First-principles data

Within RPBE + harmonic transition-state theory on rescaled r2SCAN geometries and vibrations, an additional O atom in a-Ta50N32O18 (avg. over cells, w/o tunneling) (remark: not checked against measurements; the glass itself settled at a site, which makes this unsure; a most stable site has a host atom moved to another place, and a lower one may have been missed; the chain of hops may not join up in DFT; exchange with the host's own atoms wasn't searched, and may be easier; for H in metallic glasses such barriers are mostly above the measured ones; a learned potential made the glass; may be off by several orders of magnitude) is found to have a decadic logarithm of the 25 °C diffusion constant in m²/s of -45.0, a decadic logarithm of the 100 °C diffusion constant in m²/s of -37.2 and a decadic logarithm of the 400 °C diffusion constant in m²/s of -23.6. Within RPBE + harmonic transition-state theory on rescaled r2SCAN geometries and vibrations, Ar_i diffusion in W (Im-3m) (remark: not checked against measurements; the small cell strains the interstitial, raising its energy; the small cell strains the saddle, raising its energy; most of the impurity would be trapped at vacancies, so a measured diffusivity would be lower) is found to have a common logarithm of the diffusion constant in m² s⁻¹ at 100 °C of -10.9, a common logarithm of the diffusion constant in m² s⁻¹ at 400 °C of -9.2, a common logarithm of the diffusion constant in m² s⁻¹ at 800 °C of -8.4, an Arrhenius activation energy Ea of diffusion at 400 °C of 0.28 eV and a log10 of the diffusion pre-exponential factor D0 (m²/s) at 400 °C of -7.1. S_i diffusion in TiAl3 (I4/mmm) (direction of maximum diffusivity, which lies in the (001) plane) was studied in RPBE + harmonic transition-state theory on rescaled r2SCAN geometries and vibrations (remark: not checked against measurements; one saddle of the network is mostly a move of host atoms, with an assumed prefactor; most of the impurity would be trapped at vacancies, so a measured diffusivity would be lower), where its common logarithm of the diffusion constant in m² s⁻¹ at 100 °C equals -14.8, its common logarithm of the diffusion constant in m² s⁻¹ at 400 °C equals -11.1, its common logarithm of the diffusion constant in m² s⁻¹ at 800 °C equals -9.4, its Arrhenius activation energy Ea of diffusion at 400 °C equals 0.62 eV and its log10 of the diffusion pre-exponential factor D0 (m²/s) at 400 °C equals -6.5. O_i diffusion in VSi2 (P6222) (direction of maximum diffusivity, which lies in the (001) plane) was studied in RPBE + harmonic transition-state theory on rescaled r2SCAN geometries and vibrations (remark: not checked against measurements; a lower path may have been missed), where its common logarithm of the diffusion constant in m² s⁻¹ at 100 °C equals -11.0, its common logarithm of the diffusion constant in m² s⁻¹ at 400 °C equals -9.3, its common logarithm of the diffusion constant in m² s⁻¹ at 800 °C equals -8.5, its Arrhenius activation energy Ea of diffusion at 400 °C equals 0.28 eV and its log10 of the diffusion pre-exponential factor D0 (m²/s) at 400 °C equals -7.2. F migration by the interstitial mechanism in V (Im-3m) was studied in RPBE + harmonic transition-state theory on rescaled r2SCAN geometries and vibrations (remark: not checked against measurements; run without spin, though r2SCAN would give the crystal moments), where its common logarithm of the diffusion constant in m² s⁻¹ at 100 °C equals -14.4, its common logarithm of the diffusion constant in m² s⁻¹ at 400 °C equals -11.1, its common logarithm of the diffusion constant in m² s⁻¹ at 800 °C equals -9.7, its Arrhenius activation energy Ea of diffusion at 400 °C equals 0.54 eV and its log10 of the diffusion pre-exponential factor D0 (m²/s) at 400 °C equals -7.1. S_i diffusion in MoSi2 (I4/mmm) (along [001], the slowest diffusion direction) was studied in r2SCAN+rVV10 + harmonic transition-state theory on rescaled r2SCAN geometries and vibrations (remark: not checked against measurements; most of the impurity would be trapped at vacancies, so a measured diffusivity would be lower), where its common logarithm of the diffusion constant in m² s⁻¹ at 100 °C equals -23.3, its common logarithm of the diffusion constant in m² s⁻¹ at 400 °C equals -15.9, its common logarithm of the diffusion constant in m² s⁻¹ at 800 °C equals -12.5, its Arrhenius activation energy Ea of diffusion at 400 °C equals 1.22 eV and its log10 of the diffusion pre-exponential factor D0 (m²/s) at 400 °C equals -6.7. Ar migration by the interstitial mechanism in TiSi (Pnma) (in the fastest direction, along [010]) was studied in PBEsol + harmonic transition-state theory on rescaled r2SCAN geometries and vibrations (remark: not checked against measurements; the small cell strains the interstitial, raising its energy; the small cell strains the saddle, raising its energy; the barrier for three-dimensional diffusion is at rougher settings; one hop wasn't confirmed by a DFT saddle, so a barrier may be higher; most of the impurity would be trapped at vacancies, so a measured diffusivity would be lower), where its common logarithm of the diffusion constant in m² s⁻¹ at 100 °C equals -23.8, its common logarithm of the diffusion constant in m² s⁻¹ at 400 °C equals -16.0, its common logarithm of the diffusion constant in m² s⁻¹ at 800 °C equals -12.4, its Arrhenius activation energy Ea of diffusion at 400 °C equals 1.30 eV and its log10 of the diffusion pre-exponential factor D0 (m²/s) at 400 °C equals -6.3. Within r2SCAN + harmonic transition-state theory, P migration by the interstitial mechanism in NbSi2 (P6222) (on the way P takes a site of Si and pushes that atom out, in the fastest direction, along [001]) (remark: not checked against measurements; one saddle of the network is mostly a move of host atoms, with an assumed prefactor; most of the impurity would be trapped at vacancies, so a measured diffusivity would be lower) is found to have a common logarithm of the diffusion constant in m² s⁻¹ at 100 °C of -17.3, a common logarithm of the diffusion constant in m² s⁻¹ at 400 °C of -12.6, a common logarithm of the diffusion constant in m² s⁻¹ at 800 °C of -10.3, an Arrhenius activation energy Ea of diffusion at 400 °C of 0.79 eV and a log10 of the diffusion pre-exponential factor D0 (m²/s) at 400 °C of -6.6.